Calculated properties

DD-r2SCANH run on ordered In0.2Al0.8P0.8As0.2 (space group I-4) finished: calculated energy band gap = 2.5 eV
r2SCAN meta-GGA run on Co1 Mn2 Si3 (space group Cmmm), +4.5% [100] uniaxial strain finished: calculated energy band gap = 0.0 eV
rVV10 run on C26H8I2F14N2O4 (space group P-1) finished: calculated energy band gap = 1.6 eV
HSE06 hybrid DFT run on Cu2 Ni3 Sn2 (space group C2/m) finished: calculated energy band gap = 0.0 eV
PBEsol+D3(BJ) run on Se1 Te1 (space group P1), -1% [100] uniaxial strain finished: calculated energy band gap = 0.7 eV; vs measured: unstrained Se0.5Te0.5 (alloy, P3121): optical gap 0.75 eV (approximate, nominal composition, optical absorption)
ωB97X run on MgHg4S5 (space group P3m1) finished: calculated energy band gap = 5.2 eV
HSE12s run on Ga2Al4P3Sb3 (space group P-4m2), -3.6% biaxial strain in the (001) plane, other dimensions held finished: calculated energy band gap = 0.8 eV
DFT (PBEsol) run on Fe1 Ge1 Sn2 Sr1 (space group I4mm) finished: calculated energy band gap = 0.0 eV